DFT results

Compound; Case; Functional; Remark; Result
amorphous indium gallium zinc oxide with an atomic ratio of In:Ga:Zn = 2:2:1; O atom (bonded to 2 In and 1 Ga at 1.82 to 2.11 Å), quenched sample no. 4, free of defects; r2SCAN with semicore states; "such values missed their lab check; a learned potential made the glass"; C_Q(¹⁷O) 4.44 MHz
amorphous InGaZnO4 (cooled at 3 K/ps); "O atom (bonded to 2 In, 1 Ga and 1 Zn; 3.50 Å from the defect) at an O vacancy (charge +2; the missing O was bonded to 2 Ga and 1 Zn; nearest metals Ga at 1.9 Å, Ga at 2.0 Å, Zn at 2.7 Å, Zn at 2.8 Å and Zn at 3.2 Å)"; r²SCAN; "such values missed their lab check; a learned potential made the glass; the sign means little, as η is near 1"; "C_Q(¹⁷O) -2.28 MHz; EFG asymmetry parameter η 1"
amorphous Ga-Zn-O with Ga:Zn = 1:5; "O atom (neighbours Zn at 1.86 Å (which has 4 O), Zn at 1.87 Å (3 O), Zn at 1.95 Å (4 O); 2.81 Å from the defect) at an O vacancy holding two H (charge 0; as two H on metals; the missing O was bonded to 4 Zn; nearest metals Zn at 1.7 Å, Zn at 1.8 Å, Zn at 2.8 Å, Zn at 2.9 Å and Zn at 3.7 Å)"; HSE06 on r2SCAN geometries; "such values missed their lab check; a learned potential made the glass"; "C_Q(¹⁷O) 4.15 MHz; EFG asymmetry parameter η 0.59"
amorphous indium gallium zinc oxide with an atomic ratio of In:Ga:Zn = 3:1:2; "O atom (bonded to 3 In and 1 Ga; 3.18 Å from the defect) at interstitial H (charge -1; as H on metal; nearest metals In at 1.7 Å, Ga at 2.9 Å, In at 3.0 Å, In at 3.4 Å and In at 3.4 Å)"; r²SCAN; "such values missed their lab check; a learned potential made the glass; usually not the lowest form at this charge"; "C_Q(¹⁷O) -2.96 MHz; EFG asymmetry parameter η 0.56"
amorphous indium gallium zinc oxide with an atomic ratio of In:Ga:Zn = 1:2:1; "O atom (bonded to 3 Ga; 3.54 Å from the defect) at an O vacancy holding one H (charge -1; as H on metal; the missing O was bonded to 2 In and 1 Ga; nearest metals Ga at 1.6 Å, In at 1.9 Å, In at 2.3 Å, In at 3.2 Å and Zn at 3.3 Å)"; r²SCAN; "such values missed their lab check; a learned potential made the glass; metals trap two of the electrons, and in HSE06 such forms are almost never as stable as charge +1"; "C_Q(¹⁷O) 5.58 MHz; EFG asymmetry parameter η 0.25"
amorphous indium gallium zinc oxide with an atomic ratio of In:Ga:Zn = 2:1:2; "O atom (bonded to 3 In and 1 Ga; 3.97 Å from the defect) at interstitial H (charge +1; as a hydroxyl; nearest metals Zn at 2.4 Å, In at 2.5 Å, Ga at 2.5 Å, Ga at 2.5 Å and Zn at 2.6 Å)"; r²SCAN; "such values missed their lab check; a learned potential made the glass"; "C_Q(¹⁷O) 2.67 MHz; EFG asymmetry parameter η 0.57"
amorphous In-Zn oxide (In:Zn = 5:1); "O atom (bonded to 3 In; 1.53 Å from the defect) at interstitial H (charge -1; as a hydroxyl; nearest metals In at 2.5 Å, In at 2.6 Å, In at 2.6 Å, In at 2.7 Å and In at 3.0 Å)"; LAK on r2SCAN geometries; "such values missed their lab check; a learned potential made the glass; it may ionize in a larger cell; metals trap two of the electrons, and in HSE06 such forms are almost never as stable as charge +1; includes a lasting rearrangement of the glass"; C_Q(¹⁷O) 2.79 MHz
amorphous indium gallium zinc oxide with an atomic ratio of In:Ga:Zn = 4:2:3; "O atom (bonded to 2 In and 1 Zn; 3.05 Å from the defect) at an O vacancy (charge 0; the missing O was bonded to 2 In and 2 Zn; nearest metals In at 2.1 Å, Zn at 2.1 Å, Zn at 2.6 Å, In at 3.2 Å and In at 3.5 Å)"; HSE06 on r2SCAN geometries; "such values missed their lab check; a learned potential made the glass; it may ionize in a larger cell; includes a lasting rearrangement of the glass"; C_Q(¹⁷O) -5.01 MHz
amorphous-phase In2O3; O atom (bonded to 3 In at 2.23 to 2.25 Å), quenched sample no. 4, free of defects; LAK on r2SCAN geometries; "such values missed their lab check; a learned potential made the glass"; C_Q(¹⁷O) 2.72 MHz
amorphous indium gallium zinc oxide with an atomic ratio of In:Ga:Zn = 2:1:3; "O atom (neighbours Zn at 1.96 Å (which has 4 O), In at 2.05 Å (4 O), Zn at 2.13 Å (5 O), In at 2.15 Å (6 O); 3.6 Å from the defect) at an O vacancy holding one H (charge -1; as H on metal; the missing O was bonded to 1 In and 2 Zn; nearest metals Zn at 1.9 Å, Zn at 2.2 Å, In at 2.4 Å, In at 2.8 Å and Zn at 3.1 Å)"; HSE06 on r2SCAN geometries; "such values missed their lab check; a learned potential made the glass; it may ionize in a larger cell; metals trap two of the electrons, and in HSE06 such forms are almost never as stable as charge +1"; "C_Q(¹⁷O) 3.04 MHz; EFG asymmetry parameter η 0.68"
amorphous In-Zn-O with In:Zn = 2:1; "O atom (bonded to 3 In; 1.96 Å from the defect) at an O vacancy (charge +2; the missing O was bonded to 3 In; nearest metals In at 2.2 Å, In at 2.2 Å, In at 2.8 Å, In at 3.3 Å and In at 3.6 Å)"; LAK on r2SCAN geometries; "such values missed their lab check; a learned potential made the glass; includes a lasting rearrangement of the glass"; C_Q(¹⁷O) 5.45 MHz
amorphous In-Zn oxide (In:Zn = 1:2); "O atom (bonded to 2 In and 2 Zn; 3.21 Å from the defect) (the lower in coupling of 2 such) at an O vacancy holding one H (charge -1; as H on metal; the missing O was bonded to 4 In; nearest metals In at 1.9 Å, In at 2.2 Å, In at 2.3 Å, In at 2.7 Å and Zn at 2.9 Å)"; HSE06 on r2SCAN geometries; "such values missed their lab check; a learned potential made the glass; it may ionize in a larger cell; metals trap two of the electrons, and in HSE06 such forms are almost never as stable as charge +1; the sign means little, as η is near 1"; C_Q(¹⁷O) -1.59 MHz
amorphous indium gallium zinc oxide with an atomic ratio of In:Ga:Zn = 5:1:6; O atom (bonded to 2 In and 2 Zn at 1.96 to 2.24 Å), quenched sample no. 1, free of defects; HSE06 on r2SCAN geometries; "such values missed their lab check; a learned potential made the glass"; C_Q(¹⁷O) -1.60 MHz
amorphous In-Ga-O with In:Ga = 3:1; O atom (bonded to 2 In and 1 Ga at 1.94 to 2.14 Å), quenched sample no. 1, free of defects; r²SCAN; "such values missed their lab check; a learned potential made the glass"; "C_Q(¹⁷O) 2.94 MHz; EFG asymmetry parameter η 0.46"
amorphous indium gallium zinc oxide with an atomic ratio of In:Ga:Zn = 4:1:1; "O atom (bonded to 4 In; to 3 In without the defect; 3.56 Å from the defect) at an O vacancy (charge +2; the missing O was bonded to 3 In and 1 Zn; nearest metals Zn at 2.1 Å, In at 2.4 Å, In at 2.7 Å, In at 2.8 Å and Ga at 3.2 Å)"; LAK on r2SCAN geometries; "such values missed their lab check; a learned potential made the glass; includes a lasting rearrangement of the glass"; C_Q(¹⁷O) -1.25 MHz
amorphous indium gallium zinc oxide with an atomic ratio of In:Ga:Zn = 3:1:1; O atom (bonded to 3 In and 1 Zn at 2.03 to 2.32 Å), quenched sample no. 1, free of defects; r²SCAN; "such values missed their lab check; a learned potential made the glass"; "C_Q(¹⁷O) -2.32 MHz; EFG asymmetry parameter η 0.27"
amorphous In-Ga-O with In:Ga = 1:1; O atom (bonded to 2 In and 1 Ga at 1.95 to 2.07 Å), quenched sample no. 1, free of defects; HSE06 on r2SCAN geometries; "such values missed their lab check; a learned potential made the glass"; C_Q(¹⁷O) 5.88 MHz
amorphous In-Ga-O with In:Ga = 1:5; "O atom (bonded to 1 In and 2 Ga; to 2 In and 2 Ga without the defect; 2.45 Å from the defect) at an O vacancy (charge +2; the missing O was bonded to 1 In and 3 Ga; nearest metals In at 2.0 Å, Ga at 2.2 Å, Ga at 2.4 Å, Ga at 2.8 Å and Ga at 3.3 Å)"; HSE06 on r2SCAN geometries; "such values missed their lab check; a learned potential made the glass; includes a lasting rearrangement of the glass"; C_Q(¹⁷O) 4.45 MHz
amorphous-phase Ga2O3; O atom (bonded to 3 Ga at 1.83 to 1.98 Å), quenched sample no. 2, free of defects; r²SCAN; "such values missed their lab check; a learned potential made the glass"; "C_Q(¹⁷O) 5.20 MHz; EFG asymmetry parameter η 0.32"
amorphous In-Ga-Zn oxide (In:Ga:Zn = 1:1:4); O atom (bonded to 2 Ga and 1 Zn at 1.84 to 2.02 Å), defect-free, quenched sample 4; r2SCAN with semicore states; "such values missed their lab check; a learned potential made the glass"; C_Q(¹⁷O) 3.72 MHz
amorphous indium gallium zinc oxide with an atomic ratio of In:Ga:Zn = 3:2:1; "O atom (bonded to 2 In and 1 Ga; 3.06 Å from the defect) at interstitial H (charge -1; as a hydroxyl; nearest metals Zn at 2.6 Å, Ga at 2.6 Å, In at 2.8 Å, Ga at 2.9 Å and Zn at 3.3 Å)"; HSE06 on r2SCAN geometries; "such values missed their lab check; a learned potential made the glass; metals trap two of the electrons, and in HSE06 such forms are almost never as stable as charge +1; includes a lasting rearrangement of the glass"; C_Q(¹⁷O) 5.45 MHz
amorphous In-Ga-Zn oxide (In:Ga:Zn = 5:1:3); "O atom (bonded to 2 In and 2 Zn; 3.55 Å from the defect) at interstitial H (charge -1; as H on metal; nearest metals Zn at 1.7 Å, Zn at 1.8 Å, Zn at 1.9 Å, In at 3.3 Å and In at 3.3 Å)"; LAK on r2SCAN geometries; "such values missed their lab check; a learned potential made the glass; usually not the lowest form at this charge"; C_Q(¹⁷O) 2.09 MHz
amorphous Ga-Zn oxide (Ga:Zn = 5:1); O atom (bonded to 2 Ga and 1 Zn at 1.89 to 1.90 Å), defect-free, quenched sample 2; r²SCAN; "such values missed their lab check; a learned potential made the glass"; "C_Q(¹⁷O) 4.69 MHz; EFG asymmetry parameter η 0.14"
amorphous In-Zn oxide (In:Zn = 1:1); "O atom (bonded to 4 In; 3.12 Å from the defect) at an O vacancy holding two H (charge +2; as one H on metal and a hydroxyl; the missing O was bonded to 4 In; nearest metals In at 2.0 Å, In at 2.1 Å, In at 2.4 Å, In at 2.6 Å and In at 3.5 Å)"; LAK on r2SCAN geometries; "such values missed their lab check; a learned potential made the glass"; C_Q(¹⁷O) 1.34 MHz
amorphous In-Zn-O with In:Zn = 1:3; "O atom (bonded to 1 In and 3 Zn; 2.87 Å from the defect) at interstitial H (charge +1; as a hydroxyl; nearest metals Zn at 2.4 Å, Zn at 2.4 Å, Zn at 2.4 Å, In at 2.5 Å and In at 2.7 Å)"; r²SCAN; "such values missed their lab check; a learned potential made the glass"; "C_Q(¹⁷O) -2.63 MHz; EFG asymmetry parameter η 0.61"
amorphous indium gallium zinc oxide with an atomic ratio of In:Ga:Zn = 1:1:2; "O atom (bonded to 1 In, 1 Ga and 2 Zn; 2.93 Å from the defect) at an O vacancy holding one H (charge +1; as H on metal; the missing O was bonded to 1 Ga and 2 Zn; nearest metals Ga at 1.8 Å, Zn at 2.0 Å, Zn at 2.5 Å, Zn at 3.5 Å and Zn at 3.7 Å)"; LAK on r2SCAN geometries; "such values missed their lab check; a learned potential made the glass"; C_Q(¹⁷O) 2.27 MHz
amorphous In-Ga-O with In:Ga = 1:2; O atom (bonded to 2 In and 1 Ga at 1.86 to 2.11 Å), quenched sample no. 1, free of defects; HSE06 on r2SCAN geometries; "such values missed their lab check; a learned potential made the glass"; C_Q(¹⁷O) 5.13 MHz